Simulation summary

amorphous InGaZnO4 (cooled at 270 K/ps), In atom (neighbours O at 2.07, 2.10, 2.16 and 2.17 Å; H at 1.78 Å; nearest metal Zn at 3.14 Å; 1.78 Å from the defect) at an O vacancy holding one H (charge +1; as H on metal; the missing O was bonded to 2 In, 1 Ga and 1 Zn; nearest metals In at 2.0 Å, Zn at 2.2 Å, In at 2.8 Å, Ga at 3.3 Å and Ga at 3.5 Å) by HSE06 ΔSCF on r²SCAN geometries (remark: not checked against measurements; a learned potential made the glass; includes a lasting rearrangement of the glass; without the cell's charged background, about 0.2 eV higher per unit of positive charge) => core-level In 3d binding-energy shift (relative to its element's mean in the defect-free film) 0.01 eV
alpha-quartz SiO₂, pair made of a F dopant on an O site and a P dopant on a Si site, charge +1, spin 1/2, about C1 symmetry, nucleus: Si with 4 O at 1.59 to 1.68 Å, 2.97 Å from the atom with the most spin, mean of 2 alike by r²SCAN on HSE06 geometries (remark: this charge is never the stable one) => net spin on the atom (in its Voronoi cell) 0.001 electrons
N₂H₄ on p(2×2)-O/Ru(0001), 0.25 ML O in hcp hollows, 0.99 intact molecules per nm² by vdW-DF2 (remark: not checked against measurements) => adsorption energy (negative if bound) -1.33 eV
Si(111), with one OH on each top Si atom, band of the O-H stretch of OH bonded to Si (9 modes per cell), 1.2 nm² cell by PBEsol (remark: an idealized termination) => mean length of the stretching bonds 0.975 Å
HfO₂ in the amorphous state, reaction Hf-O + NH3 → Hf-NH2 + H-O of one molecule with one Hf-O bond, single 3.55 Å bond chosen for low E_TS, 6 O around the attacked Hf and 3 Hf around the leaving O, whose other bonds make 85°, 95° and 126° with this one by PBE0-D3(BJ) on r²SCAN+rVV10 geometries (remark: the same calculation in r2SCAN+rVV10 missed its lab check on reaction energies; a learned potential made the glass; other bonds change too; the search is unsure in glasses with a metal; the attacked bond doesn't fully break; counted from a lower form of the glass) => reaction energy (from the free gas and the empty glass, negative if favourable) 0.29 eV